{"compound": "AlGaO6Sc2", "space_group": "R3", "method": "SevenNet-l3i5 (machine-learned potential)", "bulk modulus B0 [GPa]": 188}